AlCr₄V (F-43m, #216), Cr-site Fe, 1 in 16 by BEEF-vdW -> substitution energy -0.11 eV
CoZrSi₂ (Immm, #71), Zr-site Nb (14-fold site), 1 in 8 by r2SCAN -> substitution energy 1.72 eV
Zn₂Hg₂S₃Te (Pm, #6), Te-site Br (next to 3 Hg and 1 Zn), 1 in 4 by r²SCAN+D4 -> substitution energy -0.52 eV
Mn2CoPtNi2Al2 (P-4m2), Fe substituting for Mn, 1 in 8 by SevenNet-l3i5 (machine-learned potential) -> substitution energy 0.39 eV
WMoS2Se2 (P3m1), As substituting for Se (next to 3 Mo), 1 in 8 by rev-vdW-DF2 -> substitution energy 1.42 eV
A15 AuTa₃ (Pm-3n, #223), Ta-site Cu, 1 in 24 by PBEsol -> substitution energy 0.54 eV
Ta3Nb2VC6 (P3m1), Ti substituting for Ta (site 2 of 3), 1 in 12 by SG4 (remark: doubtful: it includes the strain energy of another functional's geometry) -> substitution energy -0.80 eV
SrCuInS3 (Cmcm), I substituting for S (5-fold site), 1 in 18 by AM05 (remark: doubtful: it includes the strain energy of another functional's geometry) -> substitution energy 0.68 eV
Al₂GaInN₄ (Amm2, #38), N-site O (next to 2 Al and 2 Ga), 1 in 32 by PBEsol -> substitution energy -1.21 eV
Sn₃AuPd₁₂ (P4/mmm, #123), Pd-site Co (site 2 of 5), 1 in 24 by r2SCAN -> substitution energy 0.91 eV
Ga2Al2As3Sb (Cm), Ge substituting for Sb (site 2 of 2), 1 in 6 by PET-OMat-S (machine-learned potential) -> substitution energy 0.30 eV
InPd₂Zr₂Sb (I-42d, #122), Pd-site Cu, 1 in 8 by r²SCAN+rVV10 (remark: doubtful: it includes the strain energy of another functional's geometry) -> substitution energy 1.68 eV
CaBaLi₂P₂ (P-3m1, #164), Ba-site Cs, 1 in 4 by HSE06 (remark: doubtful: it includes the strain energy of another functional's geometry) -> substitution energy 3.03 eV
Fe3C-type Pt₃Si, Si-site Sb, 1 in 8 by N12 (remark: doubtful: it includes the strain energy of another functional's geometry) -> substitution energy 1.98 eV
MgCdIn4O8 (C2/m), Ti substituting for In (6-fold site), 1 in 8 by MACE-MPA-0 (machine-learned potential) -> substitution energy -3.66 eV
Sn₄PdPt (P4/mmm, #123), Pt-site Ag, 1 in 4 by HSE06 -> substitution energy 2.01 eV
BeSiSb₂ (I-42d, #122), Si-site Ga, 1 in 8 by PBEsol -> substitution energy -0.28 eV
NaAgIn2Te4 (I-4), Pb substituting for Ag, 1 in 4 by PET-OMAD-S (machine-learned potential) -> substitution energy 0.20 eV
Zr₄O (R-3, #148), O-site C (site 1 of 2), 1 in 6 by r2SCAN -> substitution energy 4.04 eV
GaIn₃As₂Sb₂ (Pmm2, #25), Sb-site Te, 1 in 8 by r²SCAN+D3(BJ)-ATM+SOC (remark: doubtful: it includes the strain energy of another functional's geometry) -> substitution energy 0.04 eV
GaAlNP (P-4m2), C substituting for N, 1 in 8 by r²SCAN-L (remark: doubtful: it includes the strain energy of another functional's geometry) -> substitution energy 2.34 eV
PbClBr (Pnma), Sn substituting for Pb, 1 in 8 by r2SCAN -> substitution energy 0.81 eV
ordered HgSe₀.₅Te₀.₅ (I-42d, #122), Te-site S, 1 in 8 by MACE-MPA-0 (machine-learned potential) -> substitution energy 0.22 eV
Sr3Ta4O12 (Im-3), Zr substituting for Sr, 1 in 6 by r²SCAN+SOC (remark: doubtful: it includes the strain energy of another functional's geometry) -> substitution energy 4.50 eV
CaCdC2O6 (R-3), Lu substituting for Ca, 1 in 4 by r2SCAN -> substitution energy 1.19 eV
Y3GaO (Cmcm), Cd substituting for Ga, 1 in 6 by optB88-vdW (remark: doubtful: it includes the strain energy of another functional's geometry) -> substitution energy 0.80 eV
Sr2MgAg (Fm-3m), La substituting for Sr, 1 in 16 by rSCAN (remark: doubtful: it includes the strain energy of another functional's geometry) -> substitution energy -0.18 eV
ScAgZn2 (Fm-3m), La substituting for Sc, 1 in 8 by SOGGA11 -> substitution energy 0.34 eV
Sn₃HfS₂Se₆ (Pm, #6), S-site Cl (next to 3 Sn), 1 in 8 by SOGGA (remark: doubtful: it includes the strain energy of another functional's geometry) -> substitution energy -0.99 eV
AuPSe₄ (P-1, #2), Se-site Bi (site 3 of 4), 1 in 24 by PET-OMat-S+D3(BJ) (machine-learned potential) -> substitution energy 0.34 eV
Hg3Se2Te (Cc), As substituting for Te, 1 in 6 by r2SCAN -> substitution energy 1.03 eV
rock-salt tin telluride (Fm-3m, #225), Te-site I, 1 in 16 by r²SCAN+SOC (remark: doubtful) -> substitution energy 0.50 eV